[r²SCAN+rVV10] Ba1 Se3 (001) [P-421m, #113], 2 Se termination above Se: surface energy per unit area = 0.6 J/m²
[HSE06] C2H8Br3CuNO (011) [P-1, #2], 2 H termination above 2 H and C, from the bulk band edges: CBM depth below vacuum = 4.2 eV
[r²SCAN] Al1 N1 Zr3 [Cmcm, #63], dilute As impurity (remark: it replaces Al): solution energy at the solubility limit = 0.14 eV, solute misfit volume = -4.2 Å³ per solute atom
[r²SCAN] O6 Rh1 Sr1 Te1 (10-11) [P312, #149], 2 O termination above Rh: work function = 5.3 eV
[HSE06] At3 Y1 [C2/m, #12]: computed monolayer band gap = 3.34 eV
[HSE06] kyanite (Al2SiO5) [P-1], Ti on Al's site, site 2i at 0.45 0.7 0.7: ZPL position for electron capture by a center of charge +1 = 4.31 eV, reorganisation energy λ for electron capture by a centre of charge +1 = 1.28 eV, avg. phonon energy (e⁻ capture at q = +1) = 99 meV, Huang–Rhys factor (lower bound) for electron capture in the +1 charge state = 12.9, configuration-coordinate crossing-point barrier for electron capture by the +1 charge state = 1.80 eV, PL peak position for radiative electron capture by the +1 charge state = 3.03 eV
[r²SCAN] Ga1 O12 P3 Zr2 [R-3c, #167]: formation energy = -2.8 eV atom⁻¹
[HSE06] Li4SeO5 [C2/c], N on O's site, site 4e at 0 0.37 0.25: (0/-) charge transition level above the VBM = 2.70 eV, (0/-) charge transition level below the CBM = 2.11 eV
[DD-RSH-CAM] Al2 Ga3 P3 S3 [Pmm2, #25], Ga on the Al site (Ga_Al): (+/0) charge transition level above the VBM = 0.15 eV, (+/0) charge transition level below the CBM = 2.81 eV
[PBE0] beta-Ga2O3 [C2/m, #12], Hf replacing Ga complexed with N replacing O (Hf_Ga–N_O): pair binding energy (positive = bound) for (Hf_Ga-N_O)[3+] formed from Hf_Ga[+] + N_O[2+] = -0.93 eV, pair binding energy (positive = bound) for (Hf_Ga-N_O)[2+] formed from Hf_Ga[+] + N_O[+] = -0.63 eV, pair binding energy (positive = bound) for (Hf_Ga-N_O)[+] formed from Hf_Ga[+] + N_O[0] = -0.37 eV, pair binding energy (positive = bound) for (Hf_Ga-N_O)[0] formed from Hf_Ga[+] + N_O[-] = 0.42 eV
[r²SCAN with HSE06 band edges] Mg3 N4 W1 [Pmn21, #31], O replacing N (O_N), Wyckoff position 2a at (0, 0.14, 0.6), chemical potentials most favourable to the defect: formation energy (E_F = E_g/2) = 1.17 eV
[r²SCAN] zinc-blende ZnSe [F-43m]: formation energy = -0.9 eV atom⁻¹; vs lab value: formation enthalpy -163 kJ/mol (298 K)